* TlMgVO4 (R3): r²SCAN density 4.52 g/cm³, energy above competing phases 39 meV/atom, cohesive energy 5.19 eV/atom